1. InAs (F-43m), in biaxial tension in (100), equal strains in the plane, free along its normal: r2SCAN mean in-plane true stress (at 0.8% biaxial strain) 0.61 GPa, mean in-plane true stress (at 2% biaxial strain) 1.48 GPa, mean in-plane true stress (at 4% biaxial strain) 2.74 GPa, mean in-plane true stress (at 6% biaxial strain) 3.86 GPa, mean in-plane true stress (at 8% biaxial strain) 4.84 GPa, mean in-plane true stress (at 10% biaxial strain) 5.70 GPa